Computed values

C21N (0 0 1) surface (No. 2) | r2SCAN+rVV10 | IP: 3.8 eV
C28H2O2N28S12 (No. 2) | HSE06+D3 | crystallographic density Dx: 1.96 g/cm³ | formation energy with respect to competing phases: 361 meV per atom